DFT results

Compound; Method; Work of separation [J/m²]; Shortest distance across [Å]; Interface dipole [eV]
BaMg₂Bi₂(0001)/NbFeSb(110) interface; r2SCAN+rVV10; 1.51; 2.53; -0.729
MgV₂O₆(10-1)/CaF₂(110) interface, coincidence cell 4; r2SCAN+rVV10; 0.637; 1.92; 1.25